{"formula": "gas-phase dissociative electron attachment e⁻ + ZnCl2(NCMe) → ZnCl(NCMe) + Cl⁻", "case": "NCMe: acetonitrile", "xc": "ωB97M-V//ωB97X-D3(BJ)", "remark": "not checked against measurements", "Eth (thermochemical, 0 K) [eV]": 1.02}
{"formula": "gas-phase dissociative ionization e⁻ + 4-ClC6H4NH2 → C6H4Cl⁺ (SMILES Clc1cc[c]cc1) + NH2 + 2 e⁻", "case": "parent molecule: 4-chloroaniline", "xc": "CCSD(T)//ωB97X-D3(BJ)", "Eth (thermochemical, 0 K) [eV]": 12.95}